Ti₂ZnTe₄ [C2/m]
functional: r2SCAN+rVV10
DOS within ~0.2 eV of EF: 0.783 states/eV per atom

InPt₄La₂Si₃ [P4̄m2], ε_biax = -1% in the (001) plane
functional: TASK
remark: doubtful
DOS within ~0.2 eV of EF: 0.402 states/eV per atom

IrNiCu3Al5 [Cm]
functional: r2SCAN
DOS within ~0.2 eV of EF: 0.297 states/eV per atom

NiAgCuAl [Pmmm]
functional: PBEsol
DOS within ~0.2 eV of EF: 0.431 states/eV per atom
Fermi velocity averaged over the Fermi surface: 5.857 10⁵ m/s